Simulation summary

[HSE06 on r²SCAN geometries] amorphous InGaZnO4 of low density (5.53 g/cm³), O atom (bonded to 1 In, 1 Ga and 2 Zn at 1.91 to 2.09 Å), defect-free, quenched sample 4 (remark: such values missed their lab check; a learned potential made the glass): quadrupole coupling C_Q of ¹⁷O = 2.47 MHz